With DFT-HSE06, we obtain for BaRhO3 (barium rhodate) (P63/mmc, no. 194) a computed band-gap energy of 0.0 eV.